Within DFT (r2SCAN), TbCoB (terbium cobalt boride) (space group P4/nmm) (remark: 4f levels left out) is found to have a theoretical band-gap energy of 0.0 eV.
Within DFT (r2SCAN), Rb2Sn2O3 (rubidium tin oxide) (space group R-3m) is found to have a theoretical band-gap energy of 1.4 eV.
Cu2HgGeTe3S (space group Cm) was studied in hybrid DFT (HSE06), where its theoretical band-gap energy equals 0.4 eV.
Experimentally, CuGaS2 (I-42d) has a band gap of 2.33 eV. Within B3LYP, chalcopyrite copper gallium sulfide is found to have a theoretical band-gap energy of 2.2 eV.
Within DD-RSH-CAM with spin-orbit coupling, CuInAl4S8 (copper indium aluminum sulfide) (space group F-43m) is found to have a theoretical band-gap energy of 2.4 eV.
Within hybrid DFT (HSE06), sodium hexathiohypodiphosphate (Na4P2S6) (space group C2/m) is found to have a theoretical band-gap energy of 3.9 eV.
Within DD-RSH-CAM, Li3VS4 (space group P-43m) is found to have a theoretical band-gap energy of 5.0 eV.
Within DD-RSH-CAM with spin-orbit coupling, CaGaGeH (space group P3m1) is found to have a theoretical band-gap energy of 0.8 eV.
Experiment gives GeO2 (rutile, P42/mnm) a band gap of 4.68 eV. Within hybrid DFT (HSE06), germanium dioxide (GeO2) (space group Fdd2) is found to have a theoretical band-gap energy of 5.5 eV.
intermetallic YIn (space group Cmcm) was studied in DFT (r2SCAN), where its theoretical band-gap energy equals 0.0 eV.
strontium metasilicate (SrSiO3) (space group Pm-3m) was studied in G0W0 with spin-orbit coupling, where its theoretical band-gap energy equals 5.9 eV.
Ge5Te6 (space group C2/m) was studied in hybrid DFT (HSE06), where its theoretical band-gap energy equals 0.0 eV.
Zr2GeN (space group P63/mmc) was studied in DFT (r2SCAN), where its theoretical band-gap energy equals 0.0 eV.
B1 magnesium sulfide was studied in hybrid DFT (HSE06), where its theoretical band-gap energy equals 3.8 eV.
Within G0W0 with spin-orbit coupling, SrCaPb (space group Pnma) is found to have a theoretical band-gap energy of 0.6 eV.
Within hybrid DFT (HSE06), InAlO2 (indium aluminum oxide) (space group R-3m) is found to have a theoretical band-gap energy of 0.0 eV.